According to RPBE on rescaled rev-vdW-DF2 geometries, subsurface interstitial P under the Al/Ni-terminated NiAl(110) surface (1.4 P atoms/nm², most stable site 2.15 to 4.3 Å deep) (remark: the same calculation in rev-vdW-DF2 missed its lab check on pure metals; a host atom moved far off its site; metastable, as a structure with a displaced host atom lies lower) has a P absorption energy E_abs referenced to gas-phase PH3 − 3/2 H2 (negative values are exothermic) of 3.05 eV and a ΔE vs. P(ads) of 3.71 eV.
At the BEEF-vdW on rescaled rev-vdW-DF2 geometries level, subsurface interstitial Cl under the Si-terminated C49-TiSi2(021) surface (axes a < c < b, 1.2 Cl atoms/nm², most stable site 2.37 to 4.73 Å deep) (remark: the same calculation in rev-vdW-DF2 missed its lab check on pure metals; the real surface would probably be partly covered by its own adatoms; metastable, as a structure with a displaced host atom lies over 1 eV lower) shows a ΔE_abs = E(host + Cl) + ½ E(H2, gas) − E(host) − E(HCl, gas) of 6.73 eV and a ΔE vs. Cl(ads) of 8.00 eV.
At the BEEF-vdW on rescaled rev-vdW-DF2 geometries level, subsurface interstitial Cl under the Ru(10-10) surface (1.4 Cl atoms/nm², most stable site 2.15 to 4.3 Å deep) (remark: the same calculation in rev-vdW-DF2 missed its lab check on pure metals; metastable, as a structure with a displaced host atom lies over 1 eV lower) shows a ΔE_abs = E(host + Cl) + ½ E(H2, gas) − E(host) − E(HCl, gas) of 7.20 eV and a ΔE vs. Cl(ads) of 8.73 eV.
At the BEEF-vdW on rescaled rev-vdW-DF2 geometries level, fluorine interstitial in the subsurface region of Nb(110) (F coverage of 1.6 atoms/nm², most favorable site at most 2.15 Å beneath the surface) (remark: the same calculation in rev-vdW-DF2 missed its lab check on pure metals) shows a ΔE_abs = E(host + F) + ½ E(H2, gas) − E(host) − E(HF, gas) of 1.79 eV and a ΔE vs. F(ads) of 3.79 eV.
According to RPBE on rescaled rev-vdW-DF2 geometries, Si in a subsurface interstitial site of stepped Mo(321) (1.8 × 10¹⁴ Si atoms/cm², most stable position in the 2.15–4.3 Å depth range) (remark: the same calculation in rev-vdW-DF2 missed its lab check on pure metals; metastable, as a structure with a displaced host atom lies over 1 eV lower) has an absorption energy (Si taken from solid Si, negative if exothermic) of 5.00 eV and a ΔE vs. Si(ads) of 6.48 eV.
At the RPBE on rescaled rev-vdW-DF2 geometries level, ε-TaN(10-11), N termination, with Cl in a subsurface interstitial site (1.2 × 10¹⁴ Cl atoms/cm², most stable position in the 2.15–4.3 Å depth range) (remark: the same calculation in rev-vdW-DF2 missed its lab check on pure metals; metastable, as a structure with a displaced host atom lies lower) shows a ΔE_abs = E(host + Cl) + ½ E(H2, gas) − E(host) − E(HCl, gas) of 7.80 eV and a ΔE vs. Cl(ads) of 9.83 eV.
At the r2SCAN+rVV10 on rescaled rev-vdW-DF2 geometries level, subsurface F_i beneath Si/Ti-terminated Ti5Si3(0001) (F coverage of 2.1 atoms/nm², most favorable site at most 2.15 Å beneath the surface) (remark: the same calculation in rev-vdW-DF2 missed its lab check on pure metals; the slab may have a lower magnetic state; not fully relaxed) shows a ΔE_abs = E(host + F) + ½ E(H2, gas) − E(host) − E(HF, gas) of -1.39 eV.
At the BEEF-vdW on rescaled rev-vdW-DF2 geometries level, subsurface O_i at the Ni-terminated δ-Ni2Si(100) surface (axes b < a < c, 1.9 O atoms/nm², most stable site up to 2.15 Å deep) (remark: the same calculation in rev-vdW-DF2 missed its lab check on pure metals; the clean slab may be magnetic; a whole plane shifted sideways, so it may depend on the slab's size) shows an E_abs(O) relative to gas-phase H2O minus H2 (negative = energetically favorable) of 2.17 eV.
According to RPBE on rescaled rev-vdW-DF2 geometries, hydrogen interstitial in the subsurface region of W(100) (1.2 × 10¹⁴ H atoms/cm², most stable position in the 2.15–4.3 Å depth range) has a reaction energy ΔE for 1/2 H2(g) → absorbed H (ΔE < 0 exothermic) of 0.95 eV.
According to RPBE on rescaled rev-vdW-DF2 geometries, subsurface N_i beneath Si/Ti-terminated TiSi(210) (axes b < c < a, 1.0 N atoms/nm², most stable site 2.15 to 4.3 Å deep) (remark: the same calculation in rev-vdW-DF2 missed its lab check on pure metals) has a N absorption energy E_abs referenced to gas-phase NH3 − 3/2 H2 (negative values are exothermic) of 1.39 eV and a ΔE vs. N(ads) of 1.36 eV.
According to r2SCAN+rVV10 on rescaled rev-vdW-DF2 geometries, sub-surface interstitial Si below Ni(100) in its ferromagnetic state (1.8 × 10¹⁴ Si atoms/cm², most stable position in the 2.15–4.3 Å depth range) (remark: the same calculation in rev-vdW-DF2 missed its lab check on pure metals; metastable, as a structure with a displaced host atom lies over 1 eV lower) has an absorption energy (Si taken from solid Si, negative if exothermic) of 2.42 eV and a ΔE vs. Si(ads) of 3.67 eV.
At the r2SCAN+rVV10 on rescaled rev-vdW-DF2 geometries level, phosphorus interstitial in the subsurface region of Ir(100) (1.7 × 10¹⁴ P atoms/cm², most stable position in the 2.15–4.3 Å depth range) (remark: the same calculation in rev-vdW-DF2 missed its lab check on pure metals; the real surface reconstructs, unlike this one; a host atom moved far off its site) shows a P absorption energy E_abs referenced to gas-phase PH3 − 3/2 H2 (negative values are exothermic) of 1.50 eV.
At the r2SCAN+rVV10 on rescaled rev-vdW-DF2 geometries level, C in a subsurface interstitial site of stepped Rh(211) (1.4 × 10¹⁴ C atoms/cm², most stable position in the 2.15–4.3 Å depth range) (remark: the same calculation in rev-vdW-DF2 missed its lab check on pure metals; the slab may have a lower magnetic state) shows a ΔE_abs of C vs. gas-phase CH4 − 2 H2 (negative = exothermic) of 2.24 eV and a ΔE vs. C(ads) of 1.23 eV.
At the BEEF-vdW on rescaled rev-vdW-DF2 geometries level, Si-terminated ZrSi2(021) with subsurface interstitial F (a, b, c with c < a < b, 1.6 atoms of F per nm², most favourable site in the first 2.58 Å under the surface) (remark: the same calculation in rev-vdW-DF2 missed its lab check on pure metals) shows a ΔE_abs = E(host + F) + ½ E(H2, gas) − E(host) − E(HF, gas) of 1.22 eV and a ΔE vs. F(ads) of 2.61 eV.
At the r2SCAN+rVV10 on rescaled rev-vdW-DF2 geometries level, nitrogen interstitial in the subsurface region of Cu(110) (1.8 × 10¹⁴ N atoms/cm², most stable position in the 2.15–4.3 Å depth range) (remark: the same calculation in rev-vdW-DF2 missed its lab check on pure metals) shows a N absorption energy E_abs referenced to gas-phase NH3 − 3/2 H2 (negative values are exothermic) of 2.94 eV and a ΔE vs. N(ads) of 1.18 eV.
At the r2SCAN+rVV10 on rescaled rev-vdW-DF2 geometries level, Sc-terminated ScSi(010) with subsurface interstitial P (c < a < b setting, P coverage 1.7 nm⁻², lowest-energy site at depth 2.15–4.3 Å) (remark: the same calculation in rev-vdW-DF2 missed its lab check on pure metals) shows a P absorption energy E_abs referenced to gas-phase PH3 − 3/2 H2 (negative values are exothermic) of 1.17 eV and a ΔE vs. P(ads) of 3.18 eV.